First-principles data

When the TS of the ligand exchange MoO2(CH3)Cl(g) + Al(CH3)3(g) → MoO2(CH3)2(g) + Al(CH3)2Cl(g) (singlet-state reaction) is calculated with ωB97X-D3(BJ), the magnitude of the imaginary frequency is 69 cm-1 and the total Hirshfeld charge on the first reactant's atoms is -0.11 e.